Simulation summary

HSE06 hybrid DFT run on Al3Rh2 (P-3m1) finished: mean density of states in a window of roughly ±0.2 eV centred on E_F = 0.486 states/eV per atom
SCAN run on Sc6SiGeC2 (Fm-3m), (001) plane strained biaxially by +1.6%, remaining dimensions unchanged finished: mean density of states in a window of roughly ±0.2 eV centred on E_F = 0.471 states/eV per atom
GGA-PBEsol run on CaAgZn2Al (Imm2), in the SrAgZn2Al lattice finished: mean density of states in a window of roughly ±0.2 eV centred on E_F = 0.507 states/eV per atom, unscreened plasma energy averaged over polarisation directions = 6.323 eV, orientationally averaged ρλ figure of merit = 10.50 10⁻¹⁶ Ω m²
WC run on L21 YCu2In finished: mean density of states in a window of roughly ±0.2 eV centred on E_F = 0.356 states/eV per atom, average v_F = 6.730 10⁵ m/s
r2SCAN meta-GGA run on Rh3AsP (I212121) finished: mean density of states in a window of roughly ±0.2 eV centred on E_F = 0.472 states/eV per atom
GGA-PBEsol run on Zr5Co (P4/mmm) finished: mean density of states in a window of roughly ±0.2 eV centred on E_F = 1.088 states/eV per atom
SOGGA run on trigonal barium disilicide, biaxially strained by +0.75% in the (10-10) plane finished: mean density of states in a window of roughly ±0.2 eV centred on E_F = 0.391 states/eV per atom, average v_F = 5.906 10⁵ m/s, E_strain = 1.009 meV atom⁻¹, avg. in-plane stress (+ = tension) = 0.836 GPa
HSE06+D3(BJ) run on Hf3S4Te2 (C2/m), biaxially strained by +1% in the (100) plane finished: mean density of states in a window of roughly ±0.2 eV centred on E_F = 0.049 states/eV per atom, E_strain = 1.157 meV atom⁻¹, avg. in-plane stress (+ = tension) = 0.772 GPa